orthorhombic RuAsP in Pmn21, No. 31 was studied in r2SCAN shifted to the HSE06 gap, where its theoretical onset above band gap equals 0.55 eV, its onset of direct absorption at 10 per μm equals 1.95 eV, its direct absorption at 589 nm equals 20 per μm and its efficiency of an ideal solar cell 0.5 μm thick by direct absorption equals 17.2 %.